DFT results

tetragonal AlRh2Ta (I4/mmm), (1 0 0) face, 4.0 Å thin film | r²SCAN | mean NN distance 2.616 angstrom | separation of the film's two opposite outermost atomic planes 2.225 angstrom | closest atom–atom distance 2.591 angstrom
ZnHf2C, (10-10)-oriented slab, ~8 Å thick, indexed on the ordered crystal's axes, outermost Zn replaced by Pb | PBEsol | mean NN distance 2.365 angstrom | out-of-plane distance between the outermost atoms 7.423 angstrom | nearest-neighbour distance from a substitution site to the rest of the slab 2.984 angstrom
orthorhombic SnSi3CGe3 (Amm2), (0 1 0) face, 12.3 Å thin film | PBEsol | mean NN distance 2.227 angstrom | separation of the film's two opposite outermost atomic planes 12.85 angstrom | closest atom–atom distance 1.902 angstrom
tetragonal Ru2Mg2P (P4/mbm), (1 0 0) face, 9.0 Å thin film | r²SCAN | mean NN distance 2.415 angstrom | separation of the film's two opposite outermost atomic planes 7.998 angstrom | closest atom–atom distance 2.181 angstrom